- delta-Sb<sub>2</sub>Te, (01-12)-oriented surface: r2SCAN+D4 surface energy 0.43 J m-2
- Mn3Co4Ge (I4/mmm), (100) surface: r²SCAN surface energy 2.20 J m-2
- InSc<sub>2</sub>S<sub>4</sub> (C2/m), (001)-oriented surface: r²SCAN surface energy 0.35 J m-2
- NaSrI2Br (Pnma), (010) surface: r²SCAN (remark: may be polar) surface energy 0.42 J m-2
- ReN<sub>3</sub> (Pmmn), (001)-oriented surface: r²SCAN surface energy 0.07 J m-2
- IrPSe (Pca2<sub>1</sub>), (010)-oriented surface: r2SCAN+rVV10 surface energy 1.22 J m-2
- Au<sub>3</sub>SbS<sub>3</sub> (R3c), (40-41)-oriented surface: r2SCAN+rVV10 surface energy 0.62 J m-2
- Ga<sub>2</sub>MgSiP<sub>4</sub> (I-42m), (110)-oriented surface: r²SCAN surface energy 0.90 J m-2